## orthorhombic InI(111)/cubic Si(111) interface
r2SCAN+rVV10 results
shortest interatomic distance across the interface: 2.54 Å

## Fd-3m LaRh2(111) on R-3m LiCoO2(0001)
r2SCAN+rVV10 results
shortest interatomic distance across the interface: 2.53 Å
potential step due to the interface dipole: 1.07 eV

## cubic TiRu(100)/cubic Lu2Ti2O7(100) interface
r2SCAN+rVV10 results
shortest interatomic distance across the interface: 1.92 Å
potential step due to the interface dipole: -1.92 eV

## fcc Pt(100)/cubic TiNiSn(100) interface
r2SCAN+rVV10 results
shortest interatomic distance across the interface: 2.37 Å
potential step due to the interface dipole: 1.65 eV